Calculated properties

formula, space group, case, theory, remark, result
"4H-SiC:Zn (P63mc, [Zn] = 1.3×10²¹ cm⁻³, 2.78% of Si sites)", -, "periodic array of neutral dopants, site beside 4 C (hexagonal), at the undoped r2SCAN lattice, site symmetry 3m, no spin-orbit coupling", HSE06 on r2SCAN geometries, "not checked against measurements; another form is close in energy, and other methods may prefer it; the valence band edge is ill-defined", "calculated mean energy of the second-lowest minority-spin impurity band in the gap above the valence band edge 0.87 eV; calculated bottom of the second-lowest minority-spin impurity band in the forbidden gap, referenced to the valence band top 0.62 eV; calculated E_max of the second-lowest minority-spin gap-state band above the VB edge 1.14 eV; band filling of the second-lowest minority-channel impurity band inside the gap 1 %; Zn site projection of the second-lowest impurity band in the minority-spin gap 17 %; fraction of the second-lowest minority-spin in-gap impurity band localized on the neighbors of Zn 42 %"
reaction Ir(MeCp)(cod)* + O* → Ir(cod)* + cyclo[C(CH3)(O)CHCHCHCH]* on Ir(211), -, "cod: 1,5-cyclooctadiene", harmonic transition-state theory on optB88-vdW//rev-vdW-DF2, "the same calculation in rev-vdW-DF2 missed its lab check on barriers; an adsorbate's ring lies on the surface, and has nearly left its metal; the saddle is only one stage's, and another may be higher; a much lower path may exist; DFT didn't follow the whole path", "log10 of the forward rate constant in s⁻¹ at 200 °C, per site at unit coverages -16.5; log10 of the forward rate constant in s⁻¹ at 300 °C, per site at unit coverages -11.4; log10 of the forward rate constant in s⁻¹ at 400 °C, per site at unit coverages -7.8"
otherwise H-covered Ge(001) with a (2×1) reconstruction, -, "reaction B(C2H5)2* → BH(C2H5)* + C2H4(g) (β-hydride elimination; the group's β H atom goes to the B atom that bore the alkyl) at the two atoms of one dimer (Ge-B(C2H5)2 and Ge-H), 2.56 nm² cell", r2SCAN+rVV10, not checked against measurements, reaction energy including product desorption 1.72 eV
reaction N2H4* → 2 NH2* on Ru(0001) precovered with 1.3 chd per nm², -, "1.59 nm² cell, chd: 1,3-cyclohexadiene", r2SCAN+rVV10//rev-vdW-DF2, the same calculation in rev-vdW-DF2 missed its lab check on clean surfaces' barriers; the search may have missed a lower arrangement of the layer; the clean surface's cell may differ in width, "ETS(covered) − ETS(clean), both relative to the gas phase 0.52 eV"
amorphous In-Ga-Zn oxide (In:Ga:Zn = 1:1:4), -, "In atom (bonded to 4 O; to 5 O without the defect; 2.61 Å from the defect) at an O vacancy holding two H (charge +2; as one H on metal and a hydroxyl; the missing O was bonded to 1 In, 1 Ga and 2 Zn; nearest metals Ga at 1.9 Å, Zn at 2.0 Å, In at 2.6 Å, Ga at 3.3 Å and Zn at 3.5 Å)", HSE06 on r2SCAN geometries, "such values missed their lab check, which had only other elements; a learned potential made the glass; the structure isn't a minimum in HSE06", C_Q(¹¹⁵In) 316 MHz
"Ce-substituted Pca2₁ ZrO₂, 6.25% of cation sites", -, "(111) film at +1% biaxial strain, one quasi-random Zr30Ce2O64 cell, uniform polarization reversal through the tetragonal structure", r2SCAN+rVV10, not checked against measurements, "ferroelectric switching energy barrier 28.5 meV per formula unit; energy of the switched state relative to the initial state, with the dopant sites unchanged 0.2 meV per formula unit; ferroelectric polarization Ps along c, half of the total reversal 2P_s 48.3 μC/cm²; spontaneous polarisation normal to the film surface, Ps,⊥ 27.8 μC/cm²"
hydroxylated alpha-Al₂O₃ (0001) carrying 15.3 × 10¹⁴ bridging OH/cm², -, "band of the bend of OH bonded to two Al (the 3rd highest in wavenumber of 3 such; one mode per cell) at the reacting site after the step O-H* + O-Hf(OH)3* → (O)2Hf(OH)2* + H2O (earlier: HfCl4 binds at O-H and loses Cl as HCl, then H2O replaces the grafted group's Cl with OH, releasing HCl (three times)), 1.4 nm² cell", r2SCAN+rVV10, "not checked against measurements; the product may have lower forms; less sure, as it couples to atoms that were held", infrared band strength per cell for out-of-plane polarisation 15 km/mol
quartz (O₂Si), P3₂21, "hafnium–hafnium complex (Hf_Si–Hf_Si), charge +1, spin 1/2, about C1 symmetry", DD-PBE0 on HSE06 geometries, -, N↑ − N↓ summed over all Hf atoms -0.02 electrons; N↑ − N↓ summed over all O atoms 1.02 electrons; N↑ − N↓ summed over all Si atoms 0.00 electrons
homogeneous gas-phase protolytic reaction between HfCl₂F₂ and HF producing HfClF₃ and HCl, -, -, r2SCAN-D4//ωB97X-D3(BJ), the same calculation in ωB97M-V missed its lab check on activation energies; the saddle lies below the separated products, ΔH‡(298 K) relative to separated reactants on the singlet surface -25.8 kJ mol⁻¹
"polar orthorhombic ZrO₂ (Pca2₁) with C on 1.56% of anion sites, charge-compensated by vacancies on 1.56% of O sites", -, "stress-free, Zr32CO62 cell", r2SCAN+rVV10, -, CN_eff(Zr) 6.6; mean Zr bond length 2.147 Å; CN_eff(O) 3.4; mean O bond length 2.145 Å; CN_eff(C) 3.9; mean C bond length 2.198 Å
zincite (OZn), -, "nickel interstitial defect (Niᵢ), charge +2, 2 unpaired electrons, no free-carrier scattering, 1e20 defects/cm³, averaged over directions", PBEsol (partly with r2SCAN force constants) + T-matrix and Boltzmann transport, the same calculation in r2SCAN missed its lab check on dopants that give free carriers; the defect's scattering is probably a little low; leaves out scattering by the defect's spin or reorientation, lattice thermal conductivity κL at 200 K 42.1 W/(m K); lattice thermal conductivity κL at 400 K 21.7 W/(m K); lattice thermal conductivity κL at 600 K 14.4 W/(m K)
monoclinic O₂Zr, P2₁/c, "fluorine–nitrogen complex (F_O–N_O), charge +1, spin 1/2, on the O site with 3 Zr at a mean 2.09 Å and the O site with 3 Zr at a mean 2.09 Å, about C1 symmetry, nucleus: F with 3 Zr at 2.17 to 2.35 Å, part of the defect, 2.6 Å from the atom with the most spin", PBEsol on HSE06 geometries, this charge is never the stable one; in a test radical the isotropic part was over 25% off the all-electron value, Fermi contact hyperfine constant for ¹⁹F -7.80 MHz; anisotropic hf coupling A_aniso of ¹⁹F (A∥ = A_iso + 2A_aniso) -2.73 MHz
TiN, Fm-3m, "randomly placed B atoms on N sites, 12.0 per 100 lattice sites, or 24% of the N sites", r2SCAN on PBEsol geometries, -, Fermi-level DOS per atom 0.34 states/(eV atom)
"amorphous multicomponent oxide with In, Ga and Zn cations in a mole ratio of 3:1:1", -, "In atom (with a share of the trapped electrons; neighbours O at 2.15, 2.17 and 2.26 Å; nearest metal Zn at 2.52 Å; 2.68 Å from the defect) at interstitial H (charge -1; as a hydroxyl; nearest metals In at 2.4 Å, In at 2.7 Å, In at 2.7 Å, In at 3.0 Å and Ga at 3.2 Å)", HSE06 on r2SCAN geometries, "such values missed their lab check, which had only other elements; a learned potential made the glass; the structure isn't a minimum in HSE06; it may ionize in a larger cell; metals trap two of the electrons, and in HSE06 such forms are almost never as stable as charge +1", C_Q(¹¹⁵In) -317 MHz; η (EFG) 0.84
otherwise H-covered 3C-SiC(001)-2×1, -, "reaction Br* + H* → HBr(g) (recombinative desorption) at the two atoms of one dimer (Si-Br and Si-H), 1.52 nm² cell", rev-vdW-DF2//r2SCAN+rVV10, not checked against measurements, reaction energy including product desorption 3.62 eV
"Al_5 on hydroxylated monoclinic HfO₂(1̄11), terminal OH density 2.3 nm⁻², bridging OH density 2.3 nm⁻²", -, unreacted with the surface, r2SCAN+rVV10, this method missed its lab check, energy of the heaped or upright form relative to the flat-lying form -1.04 eV